DFT results

Crystal & Space group & Case & Theory & Theoretical band gap [eV] & expt. \\
\hline
SeTe$_{2}$ & P1 & - & HSE06+D3 & 1.2 & - \\
WCu & P63/mmc & - & TM & 0.0 & - \\
NaSbF6 & R-3 & - & PBEsol+D3(BJ) & 5.3 & - \\
Be$_{2}$MgSeS$_{2}$ & Cc & +2.4% strain along [001], no Poisson relaxation & HSE06 & 3.9 & - \\
orthorhombic VInO$_{4}$ & - & - & HSE06 & 4.7 & - \\
ZnMg$_{5}$Te$_{6}$ & P-31m & under uniaxial strain of -1% in the [0001] direction & HISS+SOC & 0.5 & - \\
GaAl3P2Bi2 & R3m & +1.5% biaxial strain in the (0001) plane & r²SCAN & 0.0 & - \\
ordered InAs$_{0.4}$Sb$_{0.6}$ & I-4m2 & - & r²SCAN-L & 0.0 & InAs0.4Sb0.6 (alloy, F-43m): optical gap 0.1 eV (298 K, approximate composition of gap minimum; may be raised by Moss-Burstein shift, optical absorption) \\